DFT results

According to DFT (r2SCAN), Cu<sub>3</sub>Ni<sub>4</sub>V (space group I4/mmm) has an elastic constant (C11) of 264 GPa, an elastic constant (C12) of 171 GPa, an elastic constant (C13) of 176 GPa, an elastic constant (C33) of 252 GPa, an elastic constant (C44) of 116 GPa and an elastic constant (C66) of 122 GPa.
According to DFT (r2SCAN), TiZrSc<sub>2</sub>P<sub>4</sub> (space group P2/m) has an elastic constant (C11) of 218 GPa, an elastic constant (C12) of 60.1 GPa, an elastic constant (C13) of 82.0 GPa, an elastic constant (C22) of 220 GPa, an elastic constant (C23) of 82.5 GPa and an elastic constant (C33) of 198 GPa.